Calculated properties

formula  symmetry  case  theory  remark  result
monoclinic CsKH<sub>2</sub>S<sub>2</sub>  Pm, no. 6  -  r²SCAN  -  calculated band-gap energy 3.53 eV
CuIn2AsSe2  I-4m2  -1.5% biaxial strain in the (001) plane  PBEsol+SOC  without LO-TO splitting  highest Γ-point phonon frequency 225 1/cm